First-principles data

crystal, space group, theory, remark, "speed of sound (longitudinal, polycrystalline) [km s⁻¹]", polycrystalline transverse sound velocity [km s⁻¹], Debye temperature derived from elastic moduli [K]
YRu, R-3m, r²SCAN, -, 4.160, 1.805, 222.4
MgYAu2, Amm2, GGA-PBEsol, -, 3.410, 1.575, 190.7
Pt3Ni3Cd2, Pmmm, GGA-PBEsol, -, 4.416, 2.118, 292.8
cubic antiperovskite Sr3SiO, -, GGA-PBEsol, -, 5.126, 3.173, 356.6
ZrIr3B, Pm-3m, PET-OMat-S (machine-learned potential), -, 4.727, 2.154, 296.2
ordered In0.4Ga0.4Al0.2Sb, C2, PET-OMat-S+D3(BJ) (machine-learned potential), -, 3.789, 2.070, 218.2
Er3PbB, Pm-3m, PET-OMat-S (machine-learned potential), -, 3.789, 2.392, 268.9
Fe6In2N, Fm-3m, MACE-MPA-0 (machine-learned potential), -, 5.390, 2.769, 397.9
VCuZn2, P4/mmm, GGA-PBEsol, not the ground state, 5.204, 2.795, 395.0